rev-vdW-DF2 gives an ordered monolayer of the phosphonic acid C12H24F3O3P (R-PO(OH)2 → RPO3H* + H*, R = 12,12,12-trifluorododecyl, H* on a surface anion) on bare m-ZrO2(-111) surface (2.25 molecules per square nanometre, with 1 in the computational cell) (remark: this kind of calculation missed its lab check; such tilts were far too large; protons moved, so the layer isn't quite the equation's product) a tail tilt angle θ from the surface normal of 67 °.

rev-vdW-DF2 gives an ordered monolayer of the thiol C11H22S (R-SH → RS* + ½ H2, R = undec-10-enyl) on clean NiAl(110) surface (4.33 molecules per square nanometre, with 1 in the computational cell) (remark: this kind of calculation missed its lab check; such tilts were far too large) a tail tilt angle θ from the surface normal of 44 °.

rev-vdW-DF2 gives an ordered monolayer of the sulfonic acid C18H38O3S (R-SO3H → RSO3* + ½ H2, R = octadecyl) on bare Ir(111) (3.93 molecules per nm², 1 per cell) (remark: this kind of calculation missed its lab check; such tilts were far too large) a tail tilt angle θ from the surface normal of 46 °.

rev-vdW-DF2 gives an ordered monolayer of the phosphonic acid C8H19O3P (R-PO(OH)2 → RPO3H* + ½ H2, R = octyl) on Pt(111) (clean surface) (5 molecules per square nanometre, with 1 in the computational cell) (remark: this kind of calculation missed its lab check; such tilts were far too large; includes a rearrangement of the surface) a tail tilt angle θ from the surface normal of 33 °.

rev-vdW-DF2 predicts that an ordered monolayer of the sulfonic acid C4H10O3S (R-SO3H → RSO3* + H*, R = butyl, H* on a surface anion) on bare anatase TiO2(101) (2.58 molecules per nm², 1 per cell) (remark: this kind of calculation missed its lab check; such tilts were far too large) has a tail tilt angle θ from the surface normal of 79 °.

rev-vdW-DF2 gives an ordered monolayer of the carboxylic acid C9H18O2 (R-COOH → RCOO* + H*, R = octyl, H* on a surface anion) on clean AlN(10-10) surface (3.24 molecules per square nanometre, with 1 in the computational cell) (remark: this kind of calculation missed its lab check; such tilts were far too large) a tail tilt angle θ from the surface normal of 53 °.

rev-vdW-DF2 predicts that an ordered monolayer of the alcohol C8H18O (R-OH → RO* + ½ H2, R = octyl) on bare Au(111) (4.58 molecules per nm², 1 per cell) (remark: this kind of calculation missed its lab check; such tilts were far too large; without the herringbone reconstruction) has a tail tilt angle θ from the surface normal of 39 °.

rev-vdW-DF2 predicts that an ordered monolayer of the thiol C10H5F17S (R-SH → RS* + ½ H2, R = 1H,1H,2H,2H-perfluorodecyl) on Al(111) (clean surface) (2.9 molecules per square nanometre, with 1 in the computational cell) (remark: this kind of calculation missed its lab check; such tilts were far too large) has a tail tilt angle θ from the surface normal of 49 °.